Compound, Symmetry, System, Method, Lowest zone-center optical phonon frequency (negative if imaginary) [cm-1]
CaCrMnP2, I-4m2, -1.5% biaxial strain in the (100) plane, PET-OMat-S (machine-learned potential), 184.0
NiAl, P213, -, HSE06, 168.1
LuTaGe4, Amm2, -, PET-OMAD-S (machine-learned potential), 75.63
HfS3, P21/m, +4.5% uniaxial strain along [010], LDA, 71.32